DFT results

PBEsol run on Y6Cd2AlIn3 [I4mm] finished: formation energy per atom = -0.48 eV/atom
HSE06 run on Ca3InO [Pm-3m] finished: electronic DOS in a window of about ±0.2 eV centered on the Fermi energy = 0.528 states/eV per atom